| formula | space group | system | measured | method | result |
|---|---|---|---|---|---|
| PtLiSi | F-43m | - | - | DFT-PBEsol | wavenumber of the lowest-lying optical phonon at the Brillouin zone centre (negative if imaginary) 264.3 1/cm |
| Ag2S | Fm-3m | at 4 GPa | Ag2S (I, hi-argentite, cubic, Fm-3m) at ambient pressure: density 6.68 g/cm³ (873 K); Ag2S (high argentite, cubic, Fm-3m) at ambient pressure: a = 6.269 Å | DFT-PBEsol | lattice parameter a 6.006 Å; density 7.598 g/cm3; avg. NN distance r_NN 2.601 Å; mean Ag-site bond distance (CN = 4) 2.601 Å |